DFT results

1. SnGeSi$_2$O$_8$ in Pm, #6: PBEsol+D3(BJ) E$_f$ -2.16 eV atom⁻¹